Calculated properties

Task: estimate the r²SCAN result for Sc4Co3Zn (space group P4/mmm).
Answer: net magnetization 0.20 μB per atom

Task: estimate the r2SCAN+U+rVV10 result for Rb2MnCl6 (space group Fm-3m).
Answer: bulk modulus B0 19 GPa